amorphous In-Ga-Zn-O (In:Ga:Zn = 1:2:1), O atom (bonded to 2 In and 2 Ga at 1.91 to 2.33 Å), quenched sample no. 1, free of defects by r2SCAN with semicore states (remark: such values missed their lab check; a learned potential made the glass) -> nuclear quadrupole coupling constant C_Q of ¹⁷O -1.58 MHz
reaction NiI* → Ni* + I* on the Ni/Si-terminated NiSi(111) surface by rev-vdW-DF2 (remark: this method missed its lab check) -> barrier height from the adsorbed reactant to the transition state 0.42 eV
alpha-AlF3 (01-12) slab with one surplus AlF3 formula unit on the surface, reaction Al* + 3 F* + 3 HCOOH(g) → Al(HCOO)3(g) + 3 HF(g) at the added Al atom (originally bonded to 5 F), simulation cell with a 1.92 nm² cross-section parallel to the surface by r2SCAN+rVV10 (remark: this method missed its lab check on which materials etch) -> energy of the overall reaction per atom removed 3.30 eV
CuAu-I ordered InGaAs2 (P-4m2), interstitial H, In and Ga in alternate (001) planes (the real alloy is mostly random), charge +1, Cs symmetry by DFT-r2SCAN -> length of the H–As bond at the defect center in a supercell of 64 lattice sites with single-k-point sampling 1.538 angstrom, total spin magnetic moment 0 μ_B
the second transition state in the aqueous cleavage of the Ge-Si bond of Ge(SiH3)(OH)2-SiH3 (a cluster model of SiGe) by HF2⁻, no further explicit waters, etchant at 1 mol/L, associative path; at this point: Ge-Si breaks by ωB97M-V/SMD//B3LYP-D4 -> Wiberg bond index of the Ge–Si bond to the leaving group 0.06, central Ge atomic charge (IAO) 1.37 e, q_IAO(leaving Si) -0.28 e
amorphous Ga2O3, O atom (bonded to 3 Ga; 3.43 Å from the defect) at interstitial H (charge -1; as a hydroxyl; nearest metals Ga at 2.4 Å, Ga at 2.4 Å, Ga at 2.8 Å, Ga at 3.2 Å and Ga at 3.4 Å) by HSE06 on r2SCAN geometries (remark: such values missed their lab check; a learned potential made the glass; metals trap two of the electrons, and in HSE06 such forms are almost never as stable as charge +1; includes a lasting rearrangement of the glass) -> nuclear quadrupole coupling constant C_Q of ¹⁷O 5.82 MHz
titanium disilicide (Fddd), interstitial chlorine (Cl_i) diffusion, in its stable configuration Cl displaces one Si atom and occupies its site, shortest axis a, longest axis c, slowest diffusion, along [010] by RPBE + harmonic transition-state theory on rescaled r2SCAN geometries and vibrations (remark: not checked against measurements; most of the impurity would be trapped at vacancies, so a measured diffusivity would be lower) -> base-10 logarithm of the diffusivity D (m²/s) at 100 °C -25.9, base-10 logarithm of the diffusivity D (m²/s) at 400 °C -17.3, base-10 logarithm of the diffusivity D (m²/s) at 800 °C -13.3, activation energy for diffusion from the Arrhenius slope at 400 °C 1.42 eV, log10 D0 (D0 in m²/s, T = 400 °C) -6.7
gaseous PhCHO, name: benzaldehyde by B2GP-PLYP-D3(BJ)//ωB97X-D3(BJ) (remark: not checked against measurements) -> vertical electron affinity (VEA) -0.01 eV, VDE (anion) 0.43 eV
gaseous Hf(NH2)(NMe2)3⁻, doublet, anion of: amidotris(dimethylamido)hafnium by ωB97X-D3(BJ) (remark: the ion is at best metastable) -> shortest center-to-ligand Hf-N distance 2.094 angstrom, longest Hf–N distance from the central atom to a ligand 2.130 angstrom, minimum bond angle θ(N–Hf–N) 94 degrees, ∠(N–Hf–N)_max 161 degrees
reaction Mo(N(CH3)2)* + O* → Mo(CH3NCH2)* + OH* on Mo(110) by r2SCAN+rVV10//rev-vdW-DF2 (remark: the same calculation in rev-vdW-DF2 missed its lab check) -> barrier height from the separately adsorbed reactants 1.49 eV
dissociation of an isolated PH2Cl molecule into PHCl and H⁻ upon capture of a free electron by PBE0-D3(BJ)//ωB97X-D3(BJ) (remark: not checked against measurements) -> thermodynamic energy threshold E_thr at 0 K 2.54 eV
elementary step Al(C2H5)3F* → Al(C2H5)3* + F* on the Al-terminated (110) surface of γ-TiAl by rev-vdW-DF2 (remark: this method puts whole depositions too far uphill) -> reaction energy for separately adsorbed reactants and products 0.30 eV
amorphous InGaZnO4, O atom (neighbours Ga at 1.80 Å (which has 4 O), Ga at 1.88 Å (5 O), Zn at 1.92 Å (5 O)), defect-free, quenched sample 1, 1 eV broadening, energy scale calibrated to ZnO's measured peak by r2SCAN with a full core hole (remark: not checked against measurements; a learned potential made the glass) -> absolute height of the 1st of 3 peaks in the oxygen K-edge absorption spectrum 0.94 Mb, O K-edge XANES peak height (absolute cross section, 2nd of 3 peaks) 1.07 Mb, photoabsorption cross-section σ at the 3rd of 3 O K-edge peaks 0.77 Mb
an O vacancy in amorphous In-Ga oxide (In:Ga = 1:1), 180-atom sample no. 5 by HISS (remark: a learned potential made the glass; not checked against measurements) -> trap depth below EC of the (+2/0) level, with the energetically preferred site taken for each charge 0.18 eV
reaction MeCpH* → (MeCp)* + H* on Rh(111), MeCpH: 1-methylcyclopentadiene by harmonic transition-state theory on rev-vdW-DF2 (remark: this method missed its lab check on barriers) -> log₁₀ of the forward rate constant kf (s⁻¹) at 200 °C 10.7, log₁₀ of the forward rate constant kf (s⁻¹) at 300 °C 11.1, log₁₀ of the forward rate constant kf (s⁻¹) at 400 °C 11.5, log10 of the reverse reaction rate per site in s⁻¹ at unit coverages and 300 °C 5.2, log10 γ at 300 °C, γ = reaction probability per gas-surface collision 0.0
the reaction Al(CH3)I* → AlI* + CH3* on Al-terminated Al3Ta(110) by optB88-vdW//rev-vdW-DF2 (remark: the same calculation in rev-vdW-DF2 missed its lab check; the saddle has no imaginary mode on a rigid slab; the surface itself rearranges) -> barrier height from the adsorbed reactant to the transition state 0.81 eV